Computed values

monoclinic FeRu5Sn6 (#12) by DFT-r2SCAN (remark: doubtful: it includes the strain energy of another functional's geometry) -> mixing enthalpy with respect to P6/mmm FeSn and P6/mmm RuSn -65.29 meV per atom